First-principles data

Crystal	Case	Method	Transition-state Bader charge of the reacting Cu atom [e]	Transition-state Bader charge of the reacting Si atom [e]	Transition-state Bader charge of the reacting N atom [e]
adsorbate-free Cu(111)	reaction SiH3(NiPr2) → SiH3* + NiPr2* (dissociative adsorption), 0.88 nm² cell	r²SCAN+rVV10	0.23	1.94	-1.04